crystal  symmetry  case  functional  remark  result
first transition state in the aqueous cleavage of the B-O bond of B(OH)2-OSi(OH)3 (a cluster model of borosilicate glass) by F⁻  -  1 further explicit water, etchant at 1 mol/L, associative path; at this point: B-F forms  ωB97M-V/SMD//B3LYP-D4  -  B-O Wiberg bond order (bond to the leaving group) 0.88; IAO atomic charge at the B centre 0.94 e; charge of the departing O atom in the intrinsic atomic orbital basis -0.90 e; B-F Wiberg bond order (forming bond) 0.23
reaction Ru(C6H6)(chd)* → Ru(chd)* + C6H6* on Al-terminated RuAl(100) precovered with 6.2 CH3 per nm²  -  1.61 nm² cell, chd: 1,3-cyclohexadiene  RPBE//rev-vdW-DF2  the clean surface's value is doubtful  change in transition-state energy from the clean surface, with both energies relative to the gas 1.55 eV
gaseous TeCl(NH2)  -  name: amidochlorotellurium  G0W0@ωB97X-D3(BJ)//ωB97X-D3(BJ)  -  E$_{B}$ of occupied level 1 (numbered from the HOMO, degenerate levels grouped) 8.5 eV
the gas-phase protolysis AlH(CH3)2 + CH3CH(CH3)OH → Al(CH3CH(CH3)O)(CH3)2 + H2  -  -  CCSD(T)//ωB97X-D3(BJ)  -  ΔH of reaction at 298 K -135.4 kJ mol⁻¹
(CH₃)₂NNH₂ on CH₂CHCH₂-precovered Ru(0001) (2.9 CH₂CHCH₂/nm²)  -  periodic surface cell of 1.02 square nanometres  rev-vdW-DF2  -  Bader net charge Q$_{ads}$ 0.12 e; adsorption-induced work function change -0.76 eV; highest adsorbate normal-mode frequency (harmonic approximation) 3265 cm-1
H_i defect in amorphous In-Si oxide, cation ratio In:Si = 14:1  -  charge +1 (hydroxyl), O–In bond lengths 2.14, 2.19 and 2.46 Å, H to next O 1.58 Å  DFT (r2SCAN)  a learned potential made the glass; this method's wavenumbers just missed their lab check  harmonic O-H stretching frequency 2963 cm-1; d(O–H) 1.003 Å; QTAIM charge of H 0.62 e
monoclinic hafnium dioxide  P2$_{1}$/c, monoclinic  Nb atom occupying a Hf lattice site complexed with a La atom occupying a Hf lattice site, charge +2, spin 1, about C1 symmetry, nucleus: O with 3 Hf at 2.13 to 2.16 Å, 1 O at 2.36 Å and 1 La at 2.37 Å, 2.36 Å from the atom with the most spin  DD-PBE0 on HSE06 geometries  the sign means little, as η is near 1  quadrupolar coupling constant χ of oxygen-17 -0.59 MHz
4H-carborundum  P6$_{3}$mc, hexagonal  Sc atom occupying a Si lattice site complexed with a Cl atom occupying a C lattice site, 4H polytype, charge -1, spin 1/2, on the hexagonal site of C and the quasi-cubic site of Si, about C1 symmetry, nucleus: C with 4 Si at 1.88 to 1.89 Å, 4.38 Å from the atom with the most spin  DD-PBE0 on HSE06 geometries  -  ¹³C Fermi contact term a 23.4 MHz; b(¹³C) (where A∥ = a + 2b) 1.37 MHz; Voronoi atomic spin population ρ 0.015 electrons
F atom transfer from adsorbed PF$_{2}$ to the Si-terminated Mo$_{5}$Si$_{3}$(110) surface, leaving PF*  -  -  rev-vdW-DF2  not checked against measurements  ΔE$_{rxn}$ (species adsorbed separately) -0.03 eV
formation of BH$_{2}$* and hfac* from BH$_{2}$OC(CF$_{3}$)(CHC(CF$_{3}$)(O))* on the (100) facet of Rh  -  hfac: hexafluoroacetylacetonate  r2SCAN+rVV10//rev-vdW-DF2  the same calculation in rev-vdW-DF2 missed its lab check; a lower, chelated state may have been missed  reaction barrier measured from the adsorbed reactant 0.57 eV
reaction SiH2I2* → SiH2I* + I* on Si-terminated IrSi(011) (axes b < a < c) precovered with 2.5 CH2CHCH2 per nm²  -  slab cell with a surface area of 1.57 nm²  r2SCAN+rVV10//rev-vdW-DF2  the same calculation in rev-vdW-DF2 missed its lab check on clean surfaces' barriers; the saddle is mainly another motion than the bond's breaking  E$_{a}$,rev (from separately adsorbed products) 3.24 eV
regular near-interface Si–Si bond in SiO$_{2}$/Si(001) model 2  -  1.9 Å into the Si from interface 1, total charge 0, reaction: Si-Si + HF → Si-F + H-Si  hybrid DFT (HSE06)  one path at one site in one model; an end point may not be fully relaxed; the path dips below its start; the reactants have a lower arrangement; not checked against measurements  E$_{a}$ (forward) 1.62 eV; reaction energy -0.85 eV
bare m-ZrO$_{2}$($\bar{1}$11) surface  -  Ti atom (in C9H21O3Ti; bonded to 3 O, and to 2 O of the surface) of reacted Ti(OiPr)4 (split into C9H21O3Ti (on O and Zr) and C3H7O (on Zr)), surface coverage 0.56 nm⁻²  PBEsol ΔSCF on r2SCAN+rVV10 geometries  its lab check passed, but had no case like this; its calibration, in a metal, may not carry over; other products may be lower; less sure, as electrons probably drifted into a level that the hole pulls down; less sure for a transition metal in a compound  Ti 2p3/2 binding energy (referenced to the vacuum level of the adsorbate-free surface, calibrated to one measured line) 462.29 eV
ZB indium monophosphide  -  Si atom occupying an In lattice site complexed with a Be atom occupying an In lattice site, most stable geometry for each charge state  DD-r2SCAN  -  lowest eigenvalue of the elastic dipole tensor in charge state 0 (positive for lattice expansion) -18.3 eV; middle principal value of the elastic dipole tensor P$_{ij}$ at q = 0 (positive = expands the crystal) -18.2 eV; maximum eigenvalue of the elastic dipole tensor P$_{ij}$ for q = 0 (positive = expansive) -17.6 eV
w-Al$_{0.67}$Sc$_{0.33}$N(0001) capacitor with IrO$_{2}$-terminated SrIrO$_{3}$(001) electrodes under short-circuit boundary conditions  -  8 cation planes thick, ordered alloy with zigzag chains of the rarer cation, cubic perovskite SrIrO3 strained to fit the film, single domain, polarity named as it started, at the interface that the polarization points toward  r2SCAN+rVV10  not checked against measurements; the electrode is strained by up to 5.1%; the film didn't stay uniform, so its phase and any polarization are only the starting ones; an electrode reconstructed; an interface reacted  number of contacts per unit area between film N and electrode Ir atoms 6.0 per nm²; d$_{min}$(N_film–Ir_electrode) 2.23 Å; average contact length d$_{avg}$ from nitrogen in the film to iridium in the electrode 2.35 Å; number of contacts per unit area between film Al and electrode Ir atoms 12.1 per nm²; d$_{min}$(Al_film–Ir_electrode) 2.48 Å; average contact length d$_{avg}$ from aluminum in the film to iridium in the electrode 2.76 Å
hexagonal boron nitride  -  Be atom occupying a B lattice site complexed with a Be atom occupying a B lattice site, at the measured lattice, charge +1, spin 3/2, about C1 symmetry, nucleus: N with 2 B at 1.45 Å and 1 Be at 1.66 Å, 2.68 Å from the atom with the most spin  hybrid DFT (HSE06)  -  PAW-sphere p spin population of the atom 0.334 electrons